Simulation summary

When O on N's site next to a vacancy of Ga in wurtzite GaN (P63mc) (charge +1, spin 3/2, about Cs symmetry, nucleus: Ga with 4 N at 1.93 to 1.95 Å, 1.94 Å from the atom with the most spin, mean of 2 alike) is calculated with PBEsol on HSE06 geometries (remark: a state with opposed spins is lower; the ground state is unsure), the quadrupole coupling eQVzz/h of ⁶⁹Ga is 11.1 MHz and the net spin on the atom (in its Voronoi cell) is -0.001 electrons.

When an O vacancy complexed with a C dopant on an O site in beta-gallium oxide (C2/m, no. 12) (charge +1, spin 1/2, on the O site with 3 Ga at a mean 1.91 Å and the O site with 4 Ga at a mean 2.01 Å, about Cs symmetry, nucleus: Ga with 4 O at 1.79 to 2.04 Å, part of the defect, 4.96 Å from the atom with the most spin) is calculated with PBEsol on HSE06 geometries (remark: this charge is never the stable one), the quadrupole coupling eQVzz/h of ⁶⁹Ga is 58.5 MHz and the net spin on the atom (in its Voronoi cell) is 0.000 electrons.

We ran PBEsol on HSE06 geometries on interstitial Ga in InGaZnO4 (P2/m) (Ga and Zn ordered in rows, charge +2, spin 1/2, about Cs symmetry, nucleus: Ga with 5 O at 1.86 to 2.03 Å, 4.85 Å from the atom with the most spin) (remark: this charge is never the stable one) and found that its quadrupole coupling eQVzz/h of ⁶⁹Ga is -19.1 MHz and its net spin on the atom (in its Voronoi cell) is 0.006 electrons.